tetragonal Na2MgP2O7 (space group P-42_1m, #113), element: Na
functional: PET-MAD, harmonic, on a structure that the potential relaxed and DFT didn't
frequency of the softest zone-centre optic mode with a machine-learning interatomic potential (negative when imaginary): 29 1/cm
highest Γ-point phonon frequency without LO-TO splitting (machine-learning potential): 1171 1/cm
lowest cell-doubling zone-boundary phonon frequency (MLIP, imaginary modes shown as negative): -31 1/cm
frequency of the most unstable phonon mode with a machine-learned interatomic potential (negative, or 0 if all modes are stable): -31 1/cm
maximum phonon frequency (machine-learning potential): 1220 1/cm

orthorhombic calcium metasilicate (CaSiO3) (space group Cmcm, #63)
functional: a learned potential, harmonic, on a structure that the potential relaxed and DFT didn't
frequency of the softest zone-centre optic mode with a machine-learning interatomic potential (negative when imaginary): 92 1/cm
highest Γ-point phonon frequency without LO-TO splitting (machine-learning potential): 1192 1/cm
lowest cell-doubling zone-boundary phonon frequency (MLIP, imaginary modes shown as negative): 74 1/cm
frequency of the most unstable phonon mode with a machine-learned interatomic potential (negative, or 0 if all modes are stable): 0 1/cm
maximum phonon frequency (machine-learning potential): 1201 1/cm
average vibrational frequency calculated with a machine-learned force field: 459 1/cm

tetragonal Au2BeGaPb (space group P4/nmm, #129)
functional: PET-MAD, harmonic, on a structure that the potential relaxed and DFT didn't
frequency of the softest zone-centre optic mode with a machine-learning interatomic potential (negative when imaginary): 29 1/cm
highest Γ-point phonon frequency without LO-TO splitting (machine-learning potential): 379 1/cm
lowest cell-doubling zone-boundary phonon frequency (MLIP, imaginary modes shown as negative): -9 1/cm
frequency of the most unstable phonon mode with a machine-learned interatomic potential (negative, or 0 if all modes are stable): -9 1/cm
maximum phonon frequency (machine-learning potential): 385 1/cm

rhombohedral nitrogen oxide trifluoride (NOF3) (space group R3m, #160)
functional: a learned potential, harmonic, on a structure that the potential relaxed and DFT didn't
frequency of the softest zone-centre optic mode with a machine-learning interatomic potential (negative when imaginary): 15 1/cm
highest Γ-point phonon frequency without LO-TO splitting (machine-learning potential): 1709 1/cm
lowest cell-doubling zone-boundary phonon frequency (MLIP, imaginary modes shown as negative): -23 1/cm
frequency of the most unstable phonon mode with a machine-learned interatomic potential (negative, or 0 if all modes are stable): -23 1/cm
maximum phonon frequency (machine-learning potential): 1797 1/cm

tetragonal hafnium monohydride (HfH) (space group P4_2/mmc, #131), element: H
functional: a learned potential, harmonic, on a structure that the potential relaxed and DFT didn't
frequency of the softest zone-centre optic mode with a machine-learning interatomic potential (negative when imaginary): 113 1/cm
highest Γ-point phonon frequency without LO-TO splitting (machine-learning potential): 1388 1/cm
lowest cell-doubling zone-boundary phonon frequency (MLIP, imaginary modes shown as negative): 60 1/cm
frequency of the most unstable phonon mode with a machine-learned interatomic potential (negative, or 0 if all modes are stable): 0 1/cm
maximum phonon frequency (machine-learning potential): 1399 1/cm
average vibrational frequency calculated with a machine-learned force field: 711 1/cm

trigonal RbInP2S6 (space group P312, #149), element: Rb
functional: PET-OMAD, harmonic (on a structure that the potential relaxed and DFT didn't)
frequency of the softest zone-centre optic mode with a machine-learning interatomic potential (negative when imaginary): 47 1/cm
highest Γ-point phonon frequency without LO-TO splitting (machine-learning potential): 555 1/cm
lowest cell-doubling zone-boundary phonon frequency (MLIP, imaginary modes shown as negative): 21 1/cm
frequency of the most unstable phonon mode with a machine-learned interatomic potential (negative, or 0 if all modes are stable): 0 1/cm
maximum phonon frequency (machine-learning potential): 589 1/cm
average vibrational frequency calculated with a machine-learned force field: 230 1/cm

orthorhombic MgZnNF (space group Pmc2_1, #26), element: Zn
functional: PET-OMAD, harmonic (on a structure that the potential relaxed and DFT didn't)
frequency of the softest zone-centre optic mode with a machine-learning interatomic potential (negative when imaginary): 85 1/cm
highest Γ-point phonon frequency without LO-TO splitting (machine-learning potential): 763 1/cm
lowest cell-doubling zone-boundary phonon frequency (MLIP, imaginary modes shown as negative): 39 1/cm
frequency of the most unstable phonon mode with a machine-learned interatomic potential (negative, or 0 if all modes are stable): 0 1/cm
maximum phonon frequency (machine-learning potential): 786 1/cm
average vibrational frequency calculated with a machine-learned force field: 330 1/cm

tetragonal La2Ge2Br (space group I4_1/amd, #141)
functional: PET-MAD, harmonic (on a structure that the potential relaxed and DFT didn't)
frequency of the softest zone-centre optic mode with a machine-learning interatomic potential (negative when imaginary): 23 1/cm
highest Γ-point phonon frequency without LO-TO splitting (machine-learning potential): 172 1/cm
lowest cell-doubling zone-boundary phonon frequency (MLIP, imaginary modes shown as negative): 15 1/cm
frequency of the most unstable phonon mode with a machine-learned interatomic potential (negative, or 0 if all modes are stable): 0 1/cm
maximum phonon frequency (machine-learning potential): 187 1/cm
average vibrational frequency calculated with a machine-learned force field: 112 1/cm

triclinic KNaAl2B2O7 (space group P1, #1)
functional: a learned potential, harmonic, on a structure that the potential relaxed and DFT didn't
frequency of the softest zone-centre optic mode with a machine-learning interatomic potential (negative when imaginary): 46 1/cm
highest Γ-point phonon frequency without LO-TO splitting (machine-learning potential): 1329 1/cm
lowest cell-doubling zone-boundary phonon frequency (MLIP, imaginary modes shown as negative): -28 1/cm
frequency of the most unstable phonon mode with a machine-learned interatomic potential (negative, or 0 if all modes are stable): -28 1/cm
maximum phonon frequency (machine-learning potential): 1445 1/cm

LiBH4 (space group P42/nmc)
functional: a learned potential, harmonic, on a structure that the potential relaxed and DFT didn't
frequency of the softest zone-centre optic mode with a machine-learning interatomic potential (negative when imaginary): -189 1/cm
highest Γ-point phonon frequency without LO-TO splitting (machine-learning potential): 2485 1/cm
lowest cell-doubling zone-boundary phonon frequency (MLIP, imaginary modes shown as negative): -198 1/cm
frequency of the most unstable phonon mode with a machine-learned interatomic potential (negative, or 0 if all modes are stable): -198 1/cm
maximum phonon frequency (machine-learning potential): 2491 1/cm

Cs6PdAu4H18 (space group I4/mmm)
functional: a learned potential, harmonic, on a structure that the potential relaxed and DFT didn't
frequency of the softest zone-centre optic mode with a machine-learning interatomic potential (negative when imaginary): 27 1/cm
highest Γ-point phonon frequency without LO-TO splitting (machine-learning potential): 2096 1/cm
lowest cell-doubling zone-boundary phonon frequency (MLIP, imaginary modes shown as negative): 15 1/cm
frequency of the most unstable phonon mode with a machine-learned interatomic potential (negative, or 0 if all modes are stable): 0 1/cm
maximum phonon frequency (machine-learning potential): 2098 1/cm
average vibrational frequency calculated with a machine-learned force field: 685 1/cm

rhombohedral NaZr2Te3 (space group R3m, #160)
functional: PET-OMAD, harmonic (on a structure that the potential relaxed and DFT didn't)
frequency of the softest zone-centre optic mode with a machine-learning interatomic potential (negative when imaginary): 67 1/cm
highest Γ-point phonon frequency without LO-TO splitting (machine-learning potential): 228 1/cm
lowest cell-doubling zone-boundary phonon frequency (MLIP, imaginary modes shown as negative): 23 1/cm
frequency of the most unstable phonon mode with a machine-learned interatomic potential (negative, or 0 if all modes are stable): 0 1/cm
maximum phonon frequency (machine-learning potential): 228 1/cm
average vibrational frequency calculated with a machine-learned force field: 137 1/cm